[HSE] alpha-SnO (space group P4/nmm), F at the O position: distance from the F atom to its nearest neighbour, Sn (charge +1) = 2.36 Å, displacement of the F atom from the lattice site (charge +1) = 0.01 Å
[r²SCAN+rVV10 on rescaled rev-vdW-DF2 geometries] B_Si in NiSi(111) (Ni/Si-terminated, site depth 0.3 Å), b < a < c setting (remark: the same calculation in rev-vdW-DF2 missed its lab check on pure metals): substitution energy (B taken from gaseous BH3 minus 3/2 H2, Si returned to solid Si) = 0.44 eV, segregation energy (from the like site 4.9 Å deep, negative if this site is favored) = 0.09 eV
[r²SCAN on r²SCAN+rVV10 geometries] a free-standing (112) film of 8 cation layers cut from tetragonal (P42/nmc) Hf0.5Zr0.5O2, indexed on a 3.6 × 3.6 × 5.2 Å cell, Hf and Zr in alternate planes, with 1 H2O taken up on each face per 37 Å² cell (remark: the same calculation in r2SCAN+rVV10 missed its lab check; it may have no barrier to the lower form; only metastable): surface energy (mean of both faces, relative to the crystal and free H2O at 0 K) = 0.68 J/m²
[HSE06 on r²SCAN geometries] non-crystalline In2O3, O atom (bonded to 4 In; 3.11 Å from the defect) at an O vacancy (charge 0; the missing O was bonded to 3 In; nearest metals In at 1.9 Å, In at 2.4 Å, In at 3.1 Å, In at 3.7 Å and In at 3.8 Å) (remark: such values missed their lab check; a learned potential made the glass; the structure isn't a minimum in HSE06; it may ionize in a larger cell; includes a lasting rearrangement of the glass): quadrupole coupling C_Q of ¹⁷O = 2.14 MHz
[HISS] Si on Hf's site near the interface of HfO2 on Si(001), 4.1 Å inside the a-HfO2 layer, measured from interface 2 at the lower Si (001) face, site with 7 O neighbours (remark: one site in one model; shallow levels aren't counted): stable charge across the gap of Si = 0.00 e
[PBEsol ΔSCF on r²SCAN+rVV10 geometries] hydroxylated α-Al2O3(0001) termination with 15.3 μ-OH/nm², surface O atom (bonded to H and 2 Al, and to Ta of the adsorbate; donating 2 H bonds to O; level with the adsorbate-free surface's top heavy atom; O-Al 1.88 to 2.02 Å, O-adsorbate Ta 2.30 Å) beside the adsorbed product of the step O-H* + TaCl5 → O-TaCl4* + HCl, adsorption density 0.73 nm⁻² (remark: its lab check passed, but had no case like this; the product may have lower forms): core-level O 1s binding energy (from the vacuum level of the adsorbate-free surface, calibrated to one measured line) = 535.97 eV, core-level O 1s binding-energy shift (relative to the substrate's own line) = 1.63 eV
[r²SCAN] N_O in a-InGaZnO4, parent site O, CN = 4: Zn (1.97 Å), In (2.06, 2.20, 2.21 Å) (remark: a learned potential made the glass; not checked against measurements, and a related check on crystals missed; one site in one model): transition level above valence band (+1/-1) = 0.08 eV
[HSE] zinc-blende InP (space group F-43m), vacancy of P, charge 0, spin 1/2, about D2d symmetry, nucleus: P with 4 In at 2.56 to 2.65 Å, 2.65 Å from the atom with the most spin, mean of 4 alike (remark: this charge is never the stable one; a mean over unlike nuclei or directions): net spin on the atom (in its Voronoi cell) = -0.005 electrons, net p spin on the atom (in its PAW sphere) = -0.003 electrons
[r²SCAN] amorphous In-Ga-Zn oxide (In:Ga:Zn = 10:1:1), O atom (bonded to 4 In; to 3 In without the defect; 3.56 Å from the defect) at an O vacancy (charge 0; the missing O was bonded to 2 In and 1 Zn; nearest metals In at 1.7 Å, In at 1.9 Å, Zn at 2.1 Å, In at 3.4 Å and In at 3.5 Å) (remark: such values missed their lab check; a learned potential made the glass; it may ionize in a larger cell): quadrupole coupling C_Q of ¹⁷O = 4.86 MHz, field-gradient asymmetry η = 0.69
[transition-state theory on rev-vdW-DF2//r²SCAN+rVV10] bare W(110), MoCl5 adsorbed on a full inhibitor layer of 1-hexene (bound by BuCHCH2 → C6H11* + ½ H2; 3.4 per nm²), 1.48 nm² cell, gas at 10 Pa (remark: not checked against measurements; it binds more strongly between the inhibitors; the adsorbed precursor is ionized, so this holds only at about one per cell; with estimated vibrations): log10 of the equilibrium fractional coverage by the intact molecule, ignoring reactions (400 °C) = -0.2
[r²SCAN+rVV10//rev-vdW-DF2] MoOCl4* + Si(CH3)3* → MoOCl3* + SiCl(CH3)3* on Mo(110) (remark: the same calculation in rev-vdW-DF2 missed its lab check; the barrier may be far too high, as the path may not begin at the reactant's lowest pose; only an estimate, as no saddle converged): activation barrier from the separately adsorbed reactants = 2.57 eV
[GGA-PBEsol] alpha-Ti (space group P6_3/mmc), Zr on a lattice site (remark: this method missed its lab check): relaxation volume = 5.8 Å³, slope of the formation energy with tensile biaxial strain in the (001) plane = -51 meV/%, slope of the formation energy with tensile strain under uniaxial stress along [100] = -15 meV/%
[r²SCAN+rVV10] a-HfO2 (6.7 OH/nm²), reaction [C6H5N]H* + Hf(OtBu)4 → [C6H5N]Hf(OtBu)3* + tBuOH (Hf(OtBu)4 = tetrakis(tert-butoxo)hafnium) at a full inhibitor layer of aniline (bound by aniline + OH* → C6H6N* + H2O; 4.2 per nm²), supercell area of 1.19 nm² (remark: not checked against measurements; one patch of a glass that a learned potential made): reaction energy (from the separated reactants to the separated products) = 2.23 eV
[HSE] GaN, N vacancy next to Fe at the Ga position, charge +1, spin 5/2, about Cs symmetry, nucleus: Ga with 3 N at 1.92 Å, 3.23 Å from the atom with the most spin: quadrupole coupling eQVzz/h of ⁶⁹Ga = 58.4 MHz, field-gradient asymmetry η = 0.02, net spin on the atom (in its Voronoi cell) = 0.032 electrons, net s spin on the atom (in its PAW sphere) = 0.003 electrons, net p spin on the atom (in its PAW sphere) = 0.011 electrons, net d spin on the atom (in its PAW sphere) = 0.001 electrons
[a collision-limit estimate on PBE0-D3(BJ)] gas-phase reaction AlCl2(Me-amd) → AlCl(Me-amd) + Cl, Me-amd: N,N'-dimethylacetamidinato (remark: not checked against measurements; a structure keeps a stray imaginary mode): log10 of an upper bound on the high-pressure rate constant in s⁻¹ (200 °C) = -39.0, log10 of an upper bound on the high-pressure rate constant in s⁻¹ (300 °C) = -29.2, log10 of an upper bound on the high-pressure rate constant in s⁻¹ (400 °C) = -22.3
[r²SCAN] ZnTe (space group F-43m), intrinsic stacking fault on (111), under 2% tensile biaxial strain in the plane, repeated every 49 Å (remark: not checked against measurements): theoretical band gap without the fault = 1.533 eV
[HSE06-D3//r²SCAN+rVV10] SiHMe3 adsorbed on bare β-Ga2O3(010), associative (non-dissociative) adsorption at 0.73 nm⁻² (remark: not checked against measurements; the surface is metastable, as it has a lower form; at best metastable, as a reacted form is lower in r2SCAN+rVV10): adsorption energy (negative if bound) = -1.19 eV
[rev-vdW-DF2] the reaction Co(CH3N(CH2)CH2CH2N(CH3)CH3)* → Co* + CH3N(CH2)CH2CH2N(CH3)CH3* on Al/Co-terminated CoAl(110) (remark: this method missed its lab check; the program warned about an electronic state; DFT didn't follow the whole path; the saddle is mainly another motion than the bond's breaking): activation barrier from the adsorbed reactant = 1.47 eV
[LDA] Al/Ta co-substituted Pca2₁ Hf0.5Zr0.5O2 (Al on 12.5% of cation sites, Ta on 12.5% of cation sites), fully relaxed Hf12Zr12Al4Ta4O64 supercell, one special quasi-random structure: mean static permittivity (at fixed strain) = 24.2, static permittivity along the long axis a (at fixed strain) = 19.8, static permittivity along b (at fixed strain) = 26.4, static permittivity along the polar axis c (at fixed strain) = 26.4
[ωB97M-V//ωB97X-D3(BJ)] gas-phase dissociative electron attachment e⁻ + Ir(NMe2) → Ir + NMe2⁻ (remark: not checked against measurements): thermochemical threshold energy at 0 K = 2.27 eV
[PBEsol on r²SCAN+rVV10 geometries] unsupported (011) nanosheet comprising 8 cationic layers of orthorhombic Pca21-ZrO2, spontaneous polarization along c, positive termination takes up 1 OH⁻ and negative termination 1 H⁺, both per 38 Å² (remark: not checked against measurements; sensitive to the arrangement of H): vacuum level at the polarization's positive face minus that at its negative face = 0.99 eV
[HSE06 on r²SCAN geometries] a-In–Ga–Zn–O with cation ratio In:Ga:Zn = 5:1:3, O atom (bonded to 4 In at 2.15 to 2.22 Å) (the 2nd highest in coupling of 3 such), quenched sample no. 1, free of defects (remark: such values missed their lab check; a learned potential made the glass): quadrupole coupling C_Q of ¹⁷O = -2.11 MHz
[r²SCAN+rVV10] Si(110) slab with H atoms on the remaining surface sites, band of the Si-Cl stretch of Cl bonded to Si (one mode per cell) at the reacting site before the step SiH2Cl* → SiH* + HCl(g) (at two bonded surface atoms (Ge-SiH2Cl and Ge-H)), simulation cell of 1.3 nm²: mean length of the stretching bonds = 2.065 Å, Cartesian force constant between the bond's two atoms (along the bond) = 14.3 eV/Å²
[scalar-relativistic r²SCAN] isolated neutral Rb–Au atom pair, putative electronic ground state: energy of the next electron configuration found above the lowest (0.9 Å apart) = 0.95 eV